compound  symmetry  functional  energy of formation [eV/atom]
cubic Sm₂Rh₆BC  Fm3̄m, #225  PET-OMat-S (machine-learned potential)  -0.61